Computed values

With DD-r²SCANH, we obtain for the Li_Mg defect in α-Mg2C3 (1 of 16 replaced) a calculated gap between filled and empty levels of 0.000 eV.
Calculations on Hf3Cr2FeAu3Si6 (F222, No. 22) with DFT-r2SCAN yield a mean distance from Cr to its 8 nearest neighbours of 2.623 Å.